Simulation summary

Compound; Symmetry; Case; Method; Remark; Average displacement of first-nearest-neighbor atoms away from the defect site [Å]; Largest displacement magnitude among host-lattice atoms [Å]
monoclinic MnBa2O3; C2/c, #15; neutral manganese vacancy (V_Mn), supercell of 24 atoms; DFT-PBE; not the ground state; 0.301; 0.499
monoclinic Ta2TiGe2Si4; C2, #5; neutral silicon vacancy (V_Si) (next to 2 Ge, 7 Si, 2 Ta and 3 Ti), supercell of 27 atoms; DFT-PBE; -; -0.026; 0.129
triclinic In6P5Sb; P1, #1; neutral indium vacancy (V_In) (site 2 of 6), supercell of 36 atoms; DFT-PBEsol; -; -0.455; 0.696
orthorhombic SnZr4Hf3; Pmm2, #25; neutral zirconium-on-hafnium antisite (Zr_Hf) (site 3 of 3), supercell of 32 atoms; DFT-PBE; -; 0.010; 0.014
A15 IrV3; Pm-3n, #223; neutral vanadium vacancy (Vac_V), supercell of 32 atoms; DFT-r2SCAN; -; -0.022; 0.113
rhombohedral ordered Sn0.5Ge0.25Si0.25; R3m, #160; neutral tin vacancy (V_Sn) (next to 1 Si and 3 Sn), supercell of 28 atoms; DFT-PBE; -; -0.545; 0.656
tetragonal ordered AlP0.5As0.25Sb0.25; P-42m, #111; neutral aluminum vacancy (V_Al), supercell of 32 atoms; DFT-PBE; -; -0.232; 0.736
trigonal NiTeSe; P3m1, #156; neutral selenium vacancy (V_Se), supercell of 27 atoms; DFT-PBEsol; -; 0.189; 0.223